DFT results

- Ga$_3$Al$_4$PAs$_6$ [Cm, no. 8]: AM05 harmonic average of the effective mass of holes over crystal directions 0.177 m_0
- BiScSeTe$_2$ [R3m, no. 160]: DFT-LDA (remark: doubtful: the gap is so narrow that the bands may be inverted) harmonic average of the effective mass of holes over crystal directions 0.146 m_0
- Ta$_3$VS$_{10}$ [Amm2, no. 38]: DFT (PBEsol) (remark: doubtful) harmonic average of the effective mass of holes over crystal directions 0.723 m_0
- LuYbAl2O6 [P-3m1]: DFT (PBEsol) (remark: 4f levels left out) harmonic average of the effective mass of holes over crystal directions 1.087 m_0
- ScPb$_2$NbO$_6$ [Pmm2, no. 25], uniaxial [010] strain of +1.6%: TPSS (remark: doubtful) harmonic average of the effective mass of holes over crystal directions 0.540 m_0
- Cd3Be3SSe5 [P3m1], -4.5% biaxial strain in the (0001) plane: PBEsol+D3 harmonic average of the effective mass of holes over crystal directions 0.288 m_0
- GaAl$_3$P$_2$As$_2$ [Pm, no. 6], uniaxial [001] strain of +2.4%: PBEsol+SOC harmonic average of the effective mass of holes over crystal directions 0.243 m_0
- Ge$_5$Si [Imm2, no. 44], (001) plane strained biaxially by +1.5%, remaining dimensions unchanged: GFN1-xTB (tight binding) (remark: doubtful: the gap is so narrow that the bands may be inverted) harmonic average of the effective mass of holes over crystal directions 0.035 m_0